Simulation summary

With MACE-MPA-0 (machine-learned potential), we obtain for Al5P2As2Sb [C2] a bulk modulus of 81 GPa. With SevenNet-0 (machine-learned potential), we obtain for rhombohedral Cd5Se4Te [R3m] a formation energy of -0.59 eV per atom.